Computed values

According to r2SCAN meta-GGA, Sr2Cu2ZrSe5 (10-1) (C2/m, No. 12) (outermost layer Cu, subsurface Se, from the bulk band edges) has a conduction band minimum below the vacuum level of 4.65 eV. According to r2SCAN+U, the (010) surface of MgMnGe2O6 (C2/c) (ending in MgO2 over MnGe2O2) has a directionally averaged tensile surface stress of 1.2 N/m. According to HSE06 hybrid DFT, C on O's site next to Ga on Al's site in α-Al2O3 (R-3c) has a binding energy Eb (isolated defects minus complex) for (C_O-Ga_Al)⁰ from C_O⁰ + Ga_Al⁰ of 0.30 eV. At the r2SCAN with HSE06 band edges level, a zirconium dopant on a lanthanum site (Zr_La) in La3Mo4O16F (P-1, No. 2) (2i position, fractional coordinates 0.22, 0.72, 0.38) (remark: further charges may be stable) shows a (0/+) CTL above the VBM of 3.79 eV and a (0/+) CTL below the CBM of 1.30 eV. At the r2SCAN meta-GGA level, Ti2FeSi2 (001) (C2/m, No. 12) (outermost layer Ti, subsurface Si) shows a directionally averaged tensile surface stress of 1.2 N/m. According to r2SCAN with HSE06 band edges, a bismuth monovacancy (V_Bi) in Bi2In4S9 (P-3c1, No. 165) (remark: further charges may be stable) has a (+/3+) CTL above the VBM of 0.28 eV, a (+/3+) CTL below the CBM of 1.67 eV, a (-/+) CTL above the VBM of 0.79 eV, a (-/+) CTL below the CBM of 1.16 eV, a (3-/-) CTL above the VBM of 0.87 eV and a (3-/-) CTL below the CBM of 1.08 eV. According to r2SCAN+rVV10 with HSE06 band edges, N on Se's site in InSiSe3 (C2/m) (site 4i at 0.14 0 0.92) has a number of unpaired spins in charge state +1 of 0.00, a number of unpaired spins in charge state 0 of 1 and a number of unpaired spins in charge state -1 of 0.00. At the r2SCAN meta-GGA level, FeCo2Ge2 (100) (Pmma, No. 51) (outermost layer CoGe2, subsurface FeCo) shows a workfunction of 4.47 eV. At the r2SCAN meta-GGA level, Mg3Ti2Al18 (111) (Fd-3m, No. 227) (outermost layer 3 Al, subsurface Mg3Ti and, on the other side, outermost layer Mg, subsurface 3 Al) shows a mean surface excess energy per unit area of 1.20 J m-2 and a mean tensile surface stress τ (in-plane average) of 1.6 N/m. At the r2SCAN+rVV10 level, a neutral germanium monovacancy (V_Ge) in cristobalite-like GeSe2 (I-42d, No. 122) (Ge-rich limit) shows a total magnetic moment change ΔM of 0.0 Bohr magnetons. According to r2SCAN+rVV10, ordered GeSe0.875S0.125 (1-12) (P-1, No. 2) (outermost layer 4 Se, subsurface Se3S) has an offset of occupied surface levels above the VB edge of 0.11 eV and a directionally averaged tensile surface stress of 0.2 N/m. According to r2SCAN+U, the (100) facet of pyroxmangite (MnSiO3) (outermost layer O (out of MnO3), subsurface Mn (out of MnO), O (out of MnO), MnO2 (out of MnO3) and Si) has a surface energy σ of 0.96 J m-2. According to r2SCAN+rVV10, a self-trapped hole in C4H6AgN3 (I-42d) (remark: no self-trapped carrier was found) has an EST of 0.00 eV. According to HSE06 hybrid DFT, a hydrogen interstitial (H_i) in lithium niobite (LiNbO2) has a (0/+) CTL above the VBM of 1.72 eV, a (0/+) CTL below the CBM of 0.69 eV, a (-/0) CTL above the VBM of 2.01 eV and a (-/0) CTL below the CBM of 0.40 eV. At the r2SCAN with HSE06 band edges level, a silicon dopant on a gallium site (Si_Ga) in LaGaOS2 (Pbcm, No. 57) (remark: further charges may be stable) shows a number of unpaired spins in charge state +1 of 0.00 and a number of unpaired spins in charge state 0 of 1. According to r2SCAN with HSE06 band edges, a copper monovacancy (V_Cu) in CuAu-ordered CuAlS2 has a (-/0) CTL above the VBM of 0.23 eV and a (-/0) CTL below the CBM of 2.53 eV. According to r2SCAN meta-GGA, the carbon–zirconium complex (C_O–Zr_Hf) in monoclinic HfO2 (P21/c, No. 14) has a metastable (4+/5+) CTL above the VBM of 0.60 eV, a metastable (2+/3+) CTL above the VBM of 2.08 eV, a metastable (+/2+) CTL above the VBM of 1.97 eV, a metastable (0/+) CTL above the VBM of 2.38 eV, a metastable (-/0) CTL above the VBM of 1.97 eV and a metastable (2-/-) CTL above the VBM of 2.22 eV. According to r2SCAN meta-GGA, LiBS2O8 (010) (Pc, No. 7) (outermost layer half a layer of O, subsurface O, O, O, S, B, Li, O, S, 2 O, O, O, 2 O, S, O, Li, B, S, O, O, O, 2 O and O, from the bulk band edges) has a VBM depth below vacuum of 9.45 eV. At the r2SCAN on a learned potential's paths level, v_Mg migration in Mg3V2O8 (Cmce, No. 64) (ion charge: 2, path: the easiest that leads in all three directions) shows an activation energy for migration in all three dimensions of 1.55 eV. At the r2SCAN with HSE06 band edges level, a hydrogen interstitial (H_i) in ordered Mg0.25Cd0.75O (P-43m, No. 215) shows a (0/+) CTL above the VBM of 1.80 eV and a (0/+) CTL below the CBM of 0.03 eV. At the r2SCAN meta-GGA level, vacancy-assisted diffusion of substitutional calcium on zinc sites in zinc-blende ZnTe (-2 charge state) shows a 3D migration barrier of 1.65 eV and a peak energy of the highest guest-atom jump of 0.35 eV. According to HSE06 hybrid DFT, CaTiN2 (010) (Pmmn, No. 59) (outermost layer CaTiN2, subsurface CaTiN2, from the bulk band edges) has a VBM depth below vacuum of 4.32 eV. According to r2SCAN meta-GGA, the (001) surface of TaSn2 (Fddd) (ending in Sn over Ta) has a workfunction of 4.38 eV. According to HSE06 hybrid DFT, Se migration by the vacancy mechanism in GaP (F-43m) (zinc-blende, on P's site, paired with a vacancy of P, charge +2) (remark: The guest and the vacancy have formal charges of one sign, so they may repel, and be kept together only by the definition; The lowest form's or the saddle's largest moves, in the smaller cell and then in HSE06, add up to over 0.8 Å, so HSE06's value is less sure) has a 3D migration barrier of 2.96 eV.